Computed values

hafnium aluminum nitride Hf3AlN (Cmcm), temperature: 1200 by PET-MAD, by classical dynamics -> average linear CTE (300–1200 K, MD with a universal MLIP) 9.3 ppm/°C